Simulation summary

Zn3CdS2Te2 (#35), +0.5% uniaxial strain along [001]; PET-OMAD-S (machine-learned potential); elastic strain energy 0.079 meV per atom; stress along the uniaxial loading direction (positive for tension) 0.205 GPa